compound	case	theory	remark	result
w-ZnO with 8.33% S on the anion sublattice	zero stress, Zn₄₈O₄₄S₄ supercell, lowest-energy unconstrained polarization switching path found for 48 formula units	GGA-PBEsol	not checked against measurements	switching barrier 60.0 meV per formula unit
wurtzite AlN with Zn on 8.33% of the cation sites and Hf on 8.33% of the cation sites	(0001) film at 0% biaxial strain, one quasi-random Al40Zn4Hf4N48 cell, lowest unconstrained path found for polarization reversal in 48 formula units	HSE06 on r2SCAN+rVV10 geometries	not checked against measurements	switching barrier 80.1 meV per formula unit
wurtzite ZnO with 25% Ca on the cation sublattice	(0001) thin film, -3% epitaxial strain, one Zn₃₆Ca₁₂O₄₈ SQS supercell, lowest unconstrained path found for ferroelectric switching of 48 f.u.	DFT-LDA	not checked against measurements	switching barrier 54.5 meV per formula unit
Pca2₁ ZrO₂ with 6.25% Lu on cation sites, compensated by vacancies on 1.56% of O sites	biaxially strained (0%) (001) film, single Zr₃₀Lu₂O₆₃ SQS, coherent polarization reversal by exchange of the polar and nonpolar spacer layers	GGA-PBEsol	not checked against measurements	switching barrier 35.3 meV per formula unit; energy of the reversed state relative to the start, with the dopants left in place 14.3 meV per formula unit; spontaneous polarization (half the charge switched along c) 49.2 μC/cm²
wurtzite ZnO with 8.33% Ca on the cation sublattice	(0001) thin film, +1% epitaxial strain, one Zn₄₄Ca₄O₄₈ SQS supercell, lowest unconstrained path found for ferroelectric switching of 48 f.u.	DFT-LDA	not checked against measurements	switching barrier 55.0 meV per formula unit
Pca2₁ Hf₀.₂₅Zr₀.₇₅O₂ with 3.12% Ba on cation sites, compensated by vacancies on 1.56% of O sites	fully relaxed, one Zr₂₄Hf₇BaO₆₃ SQS, uniform shift-across (SA) switching path through Pbcm, O passing through the cation planes	HSE06 on r2SCAN+rVV10 geometries	not checked against measurements	switching barrier 162.0 meV per formula unit
wurtzite-type AlN with magnesium substituted on 8.33% and hafnium on 8.33% of the cation sites	(0001) thin film, +3% epitaxial strain, one Al₄₀Mg₄Hf₄N₄₈ SQS supercell, lowest unconstrained path found for ferroelectric switching of 48 f.u.	HSE06 on r2SCAN+rVV10 geometries	not checked against measurements	switching barrier 64.0 meV per formula unit
Pca2₁ ZrO₂ with 6.25% Sn on the cation sites	(111) thin film, -2% epitaxial strain, one Zr₃₀Sn₂O₆₄ SQS supercell, lowest unconstrained path found for ferroelectric switching of 32 f.u.	GGA-PBEsol	not checked against measurements	switching barrier 21.9 meV per formula unit